First-principles data

ωB97M-V//ωB97X-D3(BJ) predicts that gaseous ZrCl4(NCMe) (name: (acetonitrile)tetrachlorozirconium) has a Zr 4d character of the excess-electron orbital in the fragmented anion of 70 %, a Cl 3p character of the excess-electron orbital in the fragmented anion of 15 %, a Zr 5s character of the excess-electron orbital in the fragmented anion of 7 %, a fraction of the fragmented anion's excess-electron orbital lying outside the occupied free-atom shells of 8 % and an excess-electron orbital RMS radius, dissociated anion of 1.6 Å.
HSE06 hybrid DFT gives the Al–F complex (Al_Hf–F_i) in monoclinic hafnium(IV) oxide (#14) (charge -1, spin 1/2, about C1 symmetry, nucleus: Hf with 7 O at 2.06 to 2.36 Å and 1 F at 2.20 Å, 2.24 Å from the atom with the most spin) (remark: this charge is never the stable one) a Voronoi spin population of the atom of -0.002 electrons and an atomic d spin population ρd (PAW sphere) of -0.003 electrons.
ωB97X-D3(BJ) gives gaseous CI2⁻ (doublet, anion of: diiodomethylene) a ZPVE of 0.062 eV.
HSE06 on r2SCAN geometries predicts that an O atom (bonded to 4 In; 2.48 Å from the defect) at an O vacancy (charge +2; the missing O was bonded to 3 In and 1 Ga; nearest metals Ga at 1.6 Å, In at 2.1 Å, In at 2.5 Å, In at 2.8 Å and In at 3.3 Å) in amorphous phase of In-Ga-Zn-O with 4:1:1 cation stoichiometry (remark: such values missed their lab check; a learned potential made the glass) has a ¹⁷O quadrupole coupling constant (C_Q) of 2.62 MHz.
ωB97X-D3(BJ) gives the gas-phase reaction MoOF4 + SiH(OSiH3)3 → Mo(Si(OSiH3)3)(OH)F4 (second reactant: a molecular model of a hydride; surface modeled: silica) a ΔS‡(298 K, 1 bar) relative to separated reactants on the singlet surface of -176.8 J/(mol K) and a change in zero-point energy on going from the free reactants to the singlet transition state of -3.7 kJ/mol.
harmonic transition-state theory on optB88-vdW//rev-vdW-DF2 gives the reaction step Ta(NH3)I3(ad) → Ta(NH2)(HI)I2(ad) over ε-TaN(10-11) with nitrogen termination (remark: the same calculation in rev-vdW-DF2 missed its lab check on barriers; only an estimate, as no saddle converged) a log10 kf(200 °C) in s⁻¹ of -8.7, a log10 kf(300 °C) in s⁻¹ of -4.7, a log10 kf(400 °C) in s⁻¹ of -1.9 and a log10(k_rev/s⁻¹) at 300 °C of 6.4.
LDA on rescaled PBEsol geometries predicts that the ledge along [001] on the (110)-oriented surface of wolfram (#229) (obtained from the unreconstructed stepped (750) surface with single-layer steps and 13.4 Å terraces) (remark: such dipoles came out smaller than the few measured ones) has a dipole moment per step-edge period μ_step (positive for a work function decrease) of 0.261 D.
RPBE gives AlB2-type MgB2 (P6/mmm) (remark: not checked against measurements) a total Fermi surface area, summed over both spins of 32.7 Å⁻², a Fermi velocity averaged over the Fermi surface of 9.11 ×10⁵ m/s and a DOS at EF of 0.235 states/(eV atom).